DFT results

At the r²SCAN+rVV10 level, monoclinic lanthanum oxyorthosilicate (100)/tetragonal rubidium tetrafluoroaluminate (001) shows an interface separation energy of 0.459 J m-2, a shortest nearest-neighbor distance across the interface of 2.95 angstrom and an interface dipole of 1.13 eV. According to r²SCAN+rVV10, indium monoselenide (0001) [P6̄m2]/hexagonal molybdenum disulfide (0001) has an interface separation energy of 0.244 J m-2, a shortest nearest-neighbor distance across the interface of 3.38 angstrom and an interface dipole of 0.0465 eV. According to HSE06 with spin–orbit coupling, the Hg₀.₀₆₂₅Mg₀.₉₃₇₅S/magnesium sulfide interface, pseudomorphic on GaAs(001) has a conduction band discontinuity ΔEc (positive if higher in MgS) of 0.465 eV, a valence band discontinuity ΔEv (positive if higher in Hg₀.₀₆₂₅Mg₀.₉₃₇₅S) of 0.260 eV, a calculated bandgap of Hg₀.₀₆₂₅Mg₀.₉₃₇₅S of 3.81 eV and a calculated bandgap of MgS of 4.53 eV. According to r²SCAN, AlGeLa₃ (space group Pmc2₁, No. 26) has a magnetization M of 0.00 Bohr magnetons per atom. At the r²SCAN+rVV10 level, Fm-3m Ag(110) on R-3m KNdS2(10-14) (remark: this method failed a lab check: work of separation) shows an interface separation energy of 1.02 J m-2. At the r²SCAN+rVV10 level, tetragonal Sr₃Ti₂O₇(001)/titanium dioxide (112) [I4₁/amd] shows an interface separation energy of 0.763 J m-2, a shortest nearest-neighbor distance across the interface of 2.52 angstrom and an interface dipole of -1.38 eV. At the r²SCAN+rVV10 level, monoclinic arsenic telluride (001)/rhombohedral RbDyS₂(0001) shows an interface separation energy of 0.338 J m-2, a shortest nearest-neighbor distance across the interface of 3.54 angstrom and an interface dipole of 2.35 eV. According to r²SCAN+rVV10, WSTe on PtSTe has a binding energy Eb of 16.3 meV Å⁻², an interlayer separation of 4.00 angstrom and an interface dipole of -0.115 eV.